Calculated properties

LuIr2Ga (Cmcm) / r2SCAN / net magnetization: 0.0 μ_B/atom
hcp indium, no spin / PBE / volumetric mass density: 6.88 g cm⁻³ / E_coh: 2.31 eV per atom / D(EF): 0.46 per eV per atom; vs measured: In (distorted fcc, I4/mmm): density = 7.3 g/cm³; In (tetragonal, I4/mmm): cohesive energy = 2.52 eV per atom
Sc2HfFe6 (I41/amd) / r2SCAN / atomic volume: 14 Å^3/atom
Li₂IrO₄ (P2/c) / r2SCAN / maximum local magnetic moment: 0.98 μB / μ_0M_s: 0.44 T
KAuTe (P-6m2) / r2SCAN / formation enthalpy: -0.8 eV per atom
Hf2Ti7C6 (R-3) / r2SCAN / atomic volume: 13 Å^3/atom
TlSe-type thallium monosulfide / DD-r²SCANH with spin-orbit coupling / minimum direct energy gap less the fundamental gap with the dielectric-dependent hybrid DD-r²SCANH: 0.36 eV
Mo₂O₅ (molybdenum pentoxide) (P2₁/m) / r²SCAN+U / current spin polarization along the optimal direction: 0.0 % / maximum altermagnetic spin splitting: 0.00 eV / avg. altermagnetic splitting ΔE_avg: 0.000 eV